the gas-phase reaction Co(EtCp)2 + H2 → Co(EtCp)H + EtCpH was studied in transition-state theory on r2SCAN-D4//PBE0-D3(BJ) (remark: not checked against measurements; the saddle lies below the separated products; the functionals disagree widely; a ground state's spin is unsure; the products need a change of spin; oxidative addition wasn't searched), where its log10 of the rate per molecule in s⁻¹ under 100 Pa of the co-reactant (200 °C) equals -10.2, its log10 of the rate per molecule in s⁻¹ under 100 Pa of the co-reactant (300 °C) equals -7.7 and its log10 of the rate per molecule in s⁻¹ under 100 Pa of the co-reactant (400 °C) equals -6.0.
the gas-phase reaction Ga(acac) + H2O → Ga(OH) + Hacac (acac: acetylacetonato) was studied in transition-state theory on PBE0-D3(BJ)//ωB97M-V (remark: not checked against measurements; the saddle lies below the separated products; the barrier from the reactants' complex may be much higher), where its log10 of the rate per molecule in s⁻¹ under 100 Pa of the co-reactant (200 °C) equals 1.7, its log10 of the rate per molecule in s⁻¹ under 100 Pa of the co-reactant (300 °C) equals 1.9 and its log10 of the rate per molecule in s⁻¹ under 100 Pa of the co-reactant (400 °C) equals 2.0.